According to DD-RSH-CAM, the Cl_i defect in rock-salt lead monosulfide (remark: a lower state may be missing; this method missed its lab check) has a lowest stable charge of -1 e.